Calculated properties

- CuNiSb (space group No. 216): DFT (r2SCAN) crystal density 8.398 g/cc, mean distance to the closest neighbouring atom 2.502 Å, length of lattice vector a 5.779 Å, mean bond length between the Cu site and its 4 nearest neighbours 2.502 Å
- WVGe2Si2 (space group No. 38): DFT (r2SCAN) crystal density 8.683 g/cc, mean distance to the closest neighbouring atom 2.607 Å, length of lattice vector a 4.573 Å, b lattice parameter 4.580 Å, lattice parameter c 7.965 Å, mean bond length between the V site and its 10 nearest neighbours 2.640 Å
- RuCuAl4 (space group No. 166): DFT (r2SCAN) crystal density 4.630 g/cc, mean distance to the closest neighbouring atom 2.501 Å, length of lattice vector a 4.083 Å, lattice parameter c 20.31 Å, mean bond length between the Ru site and its 8 nearest neighbours 2.508 Å
- Ta3W4Ru (space group No. 25): DFT (r2SCAN) crystal density 17.25 g/cc, mean distance to the closest neighbouring atom 2.614 Å, length of lattice vector a 5.086 Å, b lattice parameter 5.119 Å, lattice parameter c 5.100 Å, mean bond length between the Ru site and its 14 nearest neighbours 2.969 Å
- ReB3 (space group No. 166): DFT (r2SCAN) crystal density 10.03 g/cc, mean distance to the closest neighbouring atom 1.832 Å, length of lattice vector a 5.168 Å, lattice parameter c 9.396 Å, mean bond length between the Re site and its 12 nearest neighbours 2.328 Å
- CdZn3SeTeS2 (space group No. 25): DFT (r2SCAN) crystal density 5.037 g/cc, mean distance to the closest neighbouring atom 2.429 Å, length of lattice vector a 4.054 Å, b lattice parameter 8.156 Å, lattice parameter c 5.775 Å, mean bond length between the Cd site and its 4 nearest neighbours 2.601 Å
- SrCa2Bi2 (space group No. 164): DFT (r2SCAN) crystal density 5.088 g/cc, mean distance to the closest neighbouring atom 3.242 Å, length of lattice vector a 5.213 Å, lattice parameter c 8.124 Å, mean bond length between the Bi site and its 7 nearest neighbours 3.358 Å
- ZrWSn2S8 (space group No. 12): DFT (r2SCAN) crystal density 4.519 g/cc, mean distance to the closest neighbouring atom 2.482 Å, length of lattice vector a 12.67 Å, b lattice parameter 7.444 Å, lattice parameter c 7.152 Å, β angle of the conventional unit cell 123.1 deg
- KInS3 (space group No. 36): DFT-PBEsol crystal density 3.334 g/cc, mean distance to the closest neighbouring atom 2.465 Å, length of lattice vector a 6.904 Å, b lattice parameter 10.31 Å, lattice parameter c 7.002 Å, mean bond length between the In site and its 2 nearest neighbours 2.864 Å
- CaCd3O4 (space group No. 47): DFT (r2SCAN) crystal density 6.951 g/cc, mean distance to the closest neighbouring atom 2.357 Å, length of lattice vector a 3.353 Å, b lattice parameter 4.735 Å, lattice parameter c 6.641 Å, mean bond length between the Ca site and its 6 nearest neighbours 2.364 Å
- PbZnSe2 (space group No. 122): DFT-PBEsol crystal density 6.990 g/cc, mean distance to the closest neighbouring atom 2.574 Å, length of lattice vector a 7.025 Å, lattice parameter c 8.291 Å, mean bond length between the Pb site and its 4 nearest neighbours 2.983 Å
- Sn2SiC (space group No. 8): DFT (r2SCAN) crystal density 5.352 g/cc, mean distance to the closest neighbouring atom 2.314 Å, avg. NN distance (Sn) 2.276 Å
- ZrSn2 (space group Cmcm): DFT (r2SCAN) crystal density 7.870 g/cc, mean distance to the closest neighbouring atom 2.974 Å, length of lattice vector a 4.147 Å, b lattice parameter 15.91 Å, lattice parameter c 4.204 Å, Sn-site bond distance averaged over the first neighbor shell 3.019 Å
- HfSnPtSe6 (space group Cm): r²SCAN+D3(BJ) crystal density 7.334 g/cc, mean distance to the closest neighbouring atom 2.586 Å, length of lattice vector a 19.04 Å, b lattice parameter 3.765 Å, lattice parameter c 6.104 Å, β angle of the conventional unit cell 90.34 deg
- PbSi3 (space group No. 42): DFT (r2SCAN) crystal density 4.709 g/cc, mean distance to the closest neighbouring atom 2.428 Å, length of lattice vector a 4.060 Å, b lattice parameter 9.721 Å, lattice parameter c 10.42 Å, mean bond length between the Pb site and its 4 nearest neighbours 2.661 Å
- ordered Hf0.5Zr0.5Ni (space group No. 38): DFT (r2SCAN) crystal density 9.885 g/cc, mean distance to the closest neighbouring atom 2.631 Å, length of lattice vector a 4.040 Å, b lattice parameter 3.243 Å, lattice parameter c 9.926 Å, mean bond length between the Hf site and its 7 nearest neighbours 2.687 Å